Calculated properties

Compound; Symmetry; Method; Number of 5p electrons per barium atom in filled states; Occupied Ba 5p band center relative to the valence band maximum [eV]; Number of 4s electrons per gallium atom in filled states; Occupied Ga 4s band center relative to the valence band maximum [eV]; Number of 4p electrons per gallium atom in filled states; Number of 4s electrons per germanium atom in filled states
BGGS; C2/c; r2SCAN+rVV10; 6.0; -12.01; 0.9; -7.70; 1.7; 1.2